At the ωB97M-V/C-PCM//B3LYP-D4 level, the aqueous cleavage of the Zr-O bond of Zr(OSiH3)2(OH)-OSiH3 (a cluster model of a silicate of Zr) by HCl (3 further explicit waters, etchant at 1 mol/L, its parts already together, a path on which the metal first binds the new group) (remark: this method missed its lab check; includes the metal's uptake of water; the metal may hold too few waters; forms with a further bridge, which can be much lower, were left out) shows a Gibbs energy of the product complex relative to the separated reactants (25 °C) of -63.5 kJ/mol.

At the ωB97M-V/SMD//B3LYP-D4 level, Si–N bond cleavage in Si(CH3)(NH2)2-NHSiH3 (a cluster model of SiCN) by H3PO4 together with H3O⁺ in aqueous solution (associative mechanism, 3 additional explicit waters, preformed etchant complex at 1 mol/L) (remark: this method missed its lab check) shows a Gibbs energy of the product complex relative to the separated reactants (25 °C) of -81.4 kJ/mol.

At the PBE0-D3(BJ)/SMD//B3LYP-D4 level, the aqueous cleavage of the Si-N bond of SiF3-N(SiH3)2 (a cluster model of silicon nitride) by acid hydrolysis with H3O⁺ (1 further explicit water, etchant at 1 mol/L, associative path) (remark: this method missed its lab check; with so few waters the separated reactants lie too high, so the etchant seems too reactive) shows a Gibbs energy of the product complex relative to the separated reactants (25 °C) of -9.0 kJ/mol.

According to PBE0-D3(BJ)/SMD//B3LYP-D4, water attack on the SiN_x model cluster Si(OH)3-NHSiH3 in the aqueous phase with rupture of the Si–N bond (microsolvated by 4 additional waters, in pure water, associative channel) (remark: this method missed its lab check) has a Gibbs energy of the product complex relative to the separated reactants (25 °C) of -20.9 kJ/mol.